Compound	Symmetry	Method	V/N [Å3/atom]
ordered Sc0.75Ga0.25N	Cmmm	r2SCAN	11.0
BaMgAl2Ga	F222	LDA	23.4